First-principles data

| Compound | System | Method | Remark | Result |
|---|---|---|---|---|
| unsupported 8-cation-layer (101) slab cleaved from ferroelectric o-ZrO2 (Pca21) | polar axis c, with 3 NH3 taken up on each face per 37 Å² cell | r²SCAN+rVV10 | not checked against measurements; it may have no barrier to the lower form; sensitive to the arrangement of H; only metastable; the k-mesh can miss a band edge | electron affinity from the bulk CBM at the negative polar surface 1.00 eV |
| a free-standing (111) film of 5 cation layers cut from cubic (fluorite, Fm-3m) CeO2 | with 3 HF taken up on each face per 51 Å² cell | r²SCAN+rVV10 | not checked against measurements; sensitive to the arrangement of H; the k-mesh can miss a band edge | average bulk-based EA of the two surfaces 5.78 eV |
| unsupported 2-cation-layer (010) slab cleaved from ferroelectric o-Hf0.5Zr0.5O2 (Pca21) | polar axis c, Hf and Zr in alternate planes, bare | one-shot HSE06 on r²SCAN+rVV10 orbitals and geometries | not checked against measurements; it may have no barrier to the lower form; only metastable; the k-mesh can miss a band edge | average bulk-based EA of the two surfaces 2.23 eV |
| unsupported 6-cation-layer (001) slab cleaved from ferroelectric o-HfO2 (Pca21) | polar axis c, with 2 H2O taken up on each face per 26 Å² cell, faces named by its polarization as cut | r²SCAN+rVV10 | not checked against measurements; the lowest empty level may be a vacuum state; the film left that phase as it relaxed, and what it became depends on the search; sensitive to the arrangement of H; the k-mesh can miss a band edge | electron affinity (positive polarization face) 0.60 eV; EA (negative polar face) 1.04 eV |
| freestanding rutile-type TiO2 (P42/mnm) nanosheet with (001) faces and a thickness of 10 cation layers | 2×2 cell, with 2 × (3 O replaced by 2 N) on each face per 84 Å² cell | one-shot HSE06 on r²SCAN+rVV10 orbitals and geometries | not checked against measurements; one-shot gaps come out too wide in this compound; the k-mesh can miss a band edge | E_vac − E_CBM(bulk) at the surface with the higher vacuum level 3.18 eV; depth of the bulk conduction band minimum below vacuum on the lower-vacuum-level side 2.76 eV |
| freestanding Al2O3 thin film with (-201) surfaces and 6 cation layers derived from the bulk θ structure (C2/m) | indexed on a 11.8 × 2.9 × 5.6 Å cell, 2×1 cell, with 2 H2O taken up on each face per 41 Å² cell | one-shot HSE06 on r²SCAN+rVV10 orbitals and geometries | not checked against measurements; sensitive to the arrangement of H; the k-mesh can miss a band edge | average bulk-based EA of the two surfaces 2.31 eV |
| a free-standing (11-20) film of 10 cation layers cut from wurtzite (P63mc) AlN | with 4 H2O taken up on each face per 27 Å² cell | one-shot HSE06 on r²SCAN+rVV10 orbitals and geometries | not checked against measurements; some molecules are loosely bound and turn easily; sensitive to the arrangement of H; the k-mesh can miss a band edge | average bulk-based EA of the two surfaces 0.95 eV |